Computed values

W3O8 (Cmmm) was studied in r2SCAN+U, where its daylight through a 10 nm film equals 91 %, its width of hyperbolic range equals 1.33 eV and its mean interband ε2 from 800 to 2500 nm equals 3.8.
CaScMo2O8 (I-4) was studied in r2SCAN+U, where its Neel temperature equals 3.7 K, its mean field temperature equals 8.2 K and its Curie Weiss temperature equals -4.5 K.
Fe3GeC (Cmcm) was studied in r2SCAN meta-GGA, where its plasma frequency equals 2.06 eV, its rms Fermi velocity equals 2.19 ×10⁵ m/s, its resistivity times mean free path equals 27.1 ×10⁻¹⁶ Ω m², its lowest plasma frequency equals 1.08 eV, its highest plasma frequency equals 2.89 eV and its resistivity times mean free path along best axis equals 13.8 ×10⁻¹⁶ Ω m².
Within r2SCAN+rVV10, C16H20CoN14 (P-1) is found to have a hole mass (at 8° from [101]) of 11 m_e and a hole mass (at 15° from [11−1]) of 48 m_e.
Within r2SCAN meta-GGA, SrMgIrGe2 (I-4m2) is found to have an electrons per atom (filled shells, Ir 5d) of 8.3, a band centre from the Fermi level (filled shells, Ir 5d) of -2.48 eV, an electrons per atom (filled shells, Ge 4s) of 1.6, a band centre from the Fermi level (filled shells, Ge 4s) of -8.85 eV, an electrons per atom (filled shells, Ge 4p) of 3.4 and a band centre from the Fermi level (filled shells, Ge 4p) of -2.89 eV.
Rb3Ce3GeS8 (R-3m) was studied in r2SCAN+rVV10, where its nearest neighbours (Ge–S) equals 2.74 Å, its nearest neighbours (Ce–S) equals 2.75 Å and its nearest neighbours (Rb–S) equals 3.30 Å.
Within r2SCAN+rVV10, La2Bi7O14 (P1) is found to have an electron mass (at 3° from a) of 2.7 m_e and an electron mass (at 14° from the normal to the ac plane) of 7.4 m_e.
Within r2SCAN meta-GGA, B2 ScCo is found to have a states at the Fermi level of 0.29 per eV per atom.
Within r2SCAN+U shifted to the HSE06 gap, MgCo5(P2O7)4 (P-1) is found to have a refractive index at long wavelengths of 1.80, an electronic permittivity of 3.23, a refractive index at 589 nm of 2.00, a birefringence at long wavelengths of 0.131, a birefringence at 589 nm of 0.361 and an onset of direct absorption at 1 per μm of 1.48 eV.
Y2ZrRu3 (Cmmm) was studied in r2SCAN meta-GGA, where its interband ε2 (0.5 eV) equals 29, its interband ε2 (0.75 eV) equals 14, its interband ε2 (1 eV) equals 7.2, its interband ε2 (1.25 eV) equals 11, its interband ε2 (1.5 eV) equals 16 and its interband ε2 (2 eV) equals 15.
BaVO3 (Cm) was studied in HSE06 hybrid DFT, where its sizes of the largest moments within atomic spheres (V) equals 1.25 μB.
Sc2Ag3Ga2 (Cmmm) was studied in r2SCAN meta-GGA, where its plasma frequency equals 3.74 eV, its rms Fermi velocity equals 4.33 ×10⁵ m/s, its resistivity times mean free path equals 16.8 ×10⁻¹⁶ Ω m², its lowest plasma frequency equals 3.29 eV, its highest plasma frequency equals 4.05 eV and its resistivity times mean free path along best axis equals 14.6 ×10⁻¹⁶ Ω m².
Within r2SCAN meta-GGA, Li2BiSbTe4 (P2/m) is found to have a r2SCAN gap without the coupling of 1.12 eV.
Within r2SCAN meta-GGA, olivine-type Li2ZnBr4 is found to have a distance to the next valence band of 0.00 eV.
Within r2SCAN meta-GGA, MoFe2Pt (I-4m2) is found to have an interband ε2 (3 eV) of 31 and an interband ε2 (5 eV) of 7.3.
Within r2SCAN meta-GGA, Pd13Zn3 (Amm2) is found to have a volume of 14.6 Å³/atom.
Within r2SCAN meta-GGA, Y3NiIr (C2/m) is found to have a plasma frequency of 2.51 eV, a rms Fermi velocity of 2.60 ×10⁵ m/s, a resistivity times mean free path of 22.9 ×10⁻¹⁶ Ω m², a lowest plasma frequency of 1.89 eV, a highest plasma frequency of 2.85 eV and a resistivity times mean free path along best axis of 16.9 ×10⁻¹⁶ Ω m².
ilmenite CoTiO3 was studied in HSE06 hybrid DFT, where its calculated least direct gap equals 3.69 eV.
Y6NiRu5 (Immm) was studied in r2SCAN meta-GGA, where its electrons per atom (filled shells, Y 4d) equals 2.1, its band centre from the Fermi level (filled shells, Y 4d) equals -1.86 eV, its electrons per atom (filled shells, Ni 3d) equals 8.9, its band centre from the Fermi level (filled shells, Ni 3d) equals -1.65 eV, its electrons per atom (filled shells, Ru 4d) equals 7.5 and its band centre from the Fermi level (filled shells, Ru 4d) equals -1.48 eV.
Within r2SCAN+rVV10, C4H11NO2S (Pmn21) is found to have a formation energy of -0.38 eV/atom.
Ti2Rh3Zn (P-3m1) was studied in r2SCAN meta-GGA, where its formation energy equals -0.83 eV/atom.
Y3Ru2Sn7 (Cmmm) was studied in r2SCAN meta-GGA, where its volume equals 24.3 Å³/atom.
Within r2SCAN meta-GGA, BaTa(PO4)2 (C2/m) is found to have a magnetic moment of 0.00 μB/atom.
Within r2SCAN meta-GGA, ErCoC2 (Amm2) is found to have a states at the Fermi level per eV per atom of its element (Er 5d) of 0.24, a states at the Fermi level per eV per atom of its element (Co 3d) of 0.81 and a states at the Fermi level per eV per atom of its element (C 2p) of 0.13.